Calculated properties

Bi substituting for V in a sheet of TiV2Se6 (1 in 6) was studied in LDA, where its work function equals 5.37 eV.
the Rb2 Se4 Sn2 Sr1(010) surface (space group C2/m) (slab thickness = 8.4 Å) was studied in r²SCAN, where its surface energy equals 0.30 J/m2.
A neutral Ni vacancy (next to 3 As) in La2Ni2AsP (space group P-6m2) (24-atom cell) was studied in vdW-DF-cx, where its density of states within about 0.4 eV of the Fermi level equals 0.553 states/eV per atom.
Within r²SCAN, the In1 Zr3(0001) surface (space group P6₃/mmc) (slab thickness = 10.3 Å) is found to have a surface energy of 1.65 J/m2.